Computed values

The Sn_Si–O_i center in quartz (silica) [P3221] (charge -2, atom: O with 2 Si at 1.81 to 1.90 Å, 1 Sn at 2.04 Å and 1 O at 2.25 Å, part of the defect) was studied in r2SCAN ΔSCF (remark: such values missed their lab check), where its ΔEB(O 1s) relative to the perfect crystal equals -3.80 eV, its O 1s initial-state CLS vs. defect-free bulk equals -2.93 eV and its final-state relaxation contribution to the O 1s BE shift from the perfect-lattice value equals -0.87 eV.